Calculated properties

Calculations on PdNi2 (Immm) (+2% biaxial strain in the (010) plane, other dimensions held) with MEAM (force field) yield a strain energy of 11.83 meV atom⁻¹ and an avg. in-plane stress (+ = tension) of 7.227 GPa.